When trigonal ScTi3Bi2P2 (P3m1) is calculated with LDA (remark: without LO-TO splitting), the maximum zone-center phonon frequency (no LO-TO splitting) is 428 1/cm. We ran PBEsol+DMFT on orthorhombic Ag3VSe4 (Imm2) and found that its calculated E_gap is 0.00 eV. We ran rev-vdW-DF2 on V3Te2Se4 (Cm) (+2% uniaxial strain along [010], other dimensions held) and found that its electronic DOS in a window of about ±0.2 eV centered on the Fermi energy is 0.559 states/eV per atom, its strain energy is 2.702 meV atom⁻¹ and its axial stress under uniaxial loading (tensile positive) is 2.158 GPa. When MgHg2Te3 (P-3m1) (on the lattice of CdHg2Te3) is calculated with HSE, the electronic DOS in a window of about ±0.2 eV centered on the Fermi energy is 0.442 states/eV per atom.